First-principles data

With r2SCAN+rVV10, we obtain for Sr₈Bi₄OF₂ (1 0 1) (I4/mmm) (Sr-terminated, with Bi, Sr and F beneath, from the bulk band edges) an electron affinity of 1.63 eV.

Calculations on GaVO₄ (1 1 2) (I-4) (O-terminated, with GaV beneath, from the bulk band edges) with HSE06 hybrid DFT yield an electron affinity of 4.92 eV.